Calculated properties

crystal; symmetry; case; method; mean outward shift of the defect site's first shell of neighbours [Å]; largest shift of a host atom [Å]
Ni4PdSc; F-43m; neutral Pd-on-Ni antisite defect (PdNi), 24-atom cell; DFT-r2SCAN; 0.064; 0.079